At the r2SCAN+rVV10 level, a freestanding rutile-type TiO$_{2}$ (P42/mnm) nanosheet with (110) faces and a thickness of 6 cation layers (2×1, bare, 2 Nd for Ti and 1 O vacancy per cell (38 Å²), dopants in the cation layer just beneath the outermost one) (remark: this method missed its lab check) shows a neodymium segregation energy relative to the mid-slab position, negative values favorable of -0.106 eV per Nd. According to PBEsol on r2SCAN+rVV10 geometries, a free-standing (100) slab of polar orthorhombic (Pca21) ZrO$_{2}$ with 6 cation layers (polarization axis c, 1×2 in-plane supercell, no surface passivation, 2 Zr replaced by Nd plus 1 O vacancy per 51 Å², substitution in the cation layer nearest the surface) (remark: the same calculation in r2SCAN+rVV10 missed its lab check; the doped film is only metastable; the doped film is only metastable with the dopants in the middle) has a neodymium segregation energy relative to the mid-slab position, negative values favorable of -0.740 eV per Nd.